r²SCAN with the gap of HSE06, with independent particles run on Bi3LaNb2O11PbTe (P21), gap: HSE06, wavelength: 273, period: 110, width: 33, height: 165 finished: film n at 273 nm = 3.10, optical constant k of the film at 273 nm = 1.34